Task: estimate the r2SCAN result for monoclinic Ge1 Pt2 Y2 (C2/c, no. 15).
Answer: permittivity at 633 nm (ε1) 1.4 and permittivity at 633 nm (ε2) 16